Within RPBE on r2SCAN geometries, Cd on Al's site in AuAl2 (Fm-3m) (rich limits set by the pure elements or spontaneous vacancies, ignoring other compounds) (remark: not checked against measurements) is found to have a solution energy (Au-rich, Cd from bulk Cd) of 0.07 eV and a solution energy (Al-rich, Cd from bulk Cd) of 0.69 eV. Within r2SCAN meta-GGA, Si interstitial in a-Ru50Zr50 (relaxed from the largest voids, mean over sites) (remark: not checked against measurements; a learned potential made the glass) is found to have a solution energy (against bulk Si) of -1.25 eV. Within r2SCAN meta-GGA, an extra Mo atom in amorphous SiO2 of ordinary density, built by bond switching (charge +2, Fermi level at mid-gap, mean over cells' lowest sites) (remark: not checked against measurements; the glass is a bond-switching model) is found to have a solution energy (against bulk Mo) of 5.05 eV and a solution energy (against a free Mo atom) of -0.57 eV. Sn on N's site in MoN (Pnma) was studied in r2SCAN meta-GGA (remark: not checked against measurements; the perfect host can distort, which makes this less sure), where its solution energy (against bulk Sn and N2) equals 9.50 eV.